DFT results

r2SCAN+U gives CeMn3Cr4O12 [#204] an enthalpy of formation of -2.5 eV atom⁻¹.

r²SCAN predicts that Ba2Pt6BAs [R-3m] has a free-carrier plasma energy without interband screening of 2.14 eV, a minimum unscreened ħω_p over polarizations of 1.56 eV, an energy of the lowest-lying plasmon of 11.82 eV, a solar absorptance at zero transmittance of 44 %, a visible light transmittance of a 10 nm film of 24 % and a spectral width of the hyperbolic regime of 0.00 eV.